Simulation summary

DFT-r2SCAN run on RbTiSbO4 (P21/m) finished: Rb 4p PDOS per atom integrated over occupied states = 6.0, normalized first moment of the occupied Rb 4p projected density of states about the VBM = -9.51 eV, Ti 3d PDOS per atom integrated over occupied states = 2.1, normalized first moment of the occupied Ti 3d projected density of states about the VBM = -2.98 eV, Sb 5s PDOS per atom integrated over occupied states = 1.4, normalized first moment of the occupied Sb 5s projected density of states about the VBM = -5.77 eV
DFT-r2SCAN run on Nb3Te2 (P21/m) finished: average interband dielectric loss factor ε″ over the 800–2500 nm band = 30
DFT-r2SCAN run on YAgGe2 (P21/m) finished: worst-axis resistivity scaling figure of merit ρ0 × λ = 42.1 ×10⁻¹⁶ Ω m²
DFT-r2SCAN run on NiRuIrPt (P4mm) finished: log-log slope of magnetic moment versus volume = 4.82, inverse volume compressibility = 282 GPa
DFT-r2SCAN run on Mg2PdAu4 (I4/mmm) finished: C11 = 198 GPa, C12 = 72.0 GPa, C13 = 88.1 GPa, C33 = 137 GPa, C44 = 48.4 GPa, C66 = 22.8 GPa
r²SCAN+rVV10 run on Th4Si2AsSe (I4/mmm) finished: worst-axis resistivity scaling figure of merit ρ0 × λ = 16.4 ×10⁻¹⁶ Ω m²
r²SCAN+rVV10 run on Cu3WTe4 (P-43m) finished: Cu–Te nearest-neighbor distance = 2.56 Å, W–Te nearest-neighbor distance = 2.63 Å
r²SCAN shifted to the HSE06 gap run on Gd3VO7 (C2221) finished: threshold energy for direct absorption of 1 per micrometer = 3.07 eV, computed onset–gap separation (E_onset − E_gap) = 0.19 eV, threshold energy for direct absorption of 10 per micrometer = 3.35 eV, α_dir(589 nm) = 0.00 per μm, maximum theoretical PV efficiency for a 0.5-micrometer-thick absorber (direct absorption only) = 3.9 %